Simulation summary

RuInO4 in P21/c, -1.5% biaxial strain in the (001) plane by r2SCAN -> longest distance from O to its first shell of neighbours 2.144 Å, strain normal to the (001) plane 1.353 %
Ta2GaC MAX phase in #194, at 8 GPa by r2SCAN -> volume 14 Å³/atom